formula; space group; functional; volume per atom [Å^3/atom]
K2LiAlH6; Fm-3m; DFT (PBEsol); 11.4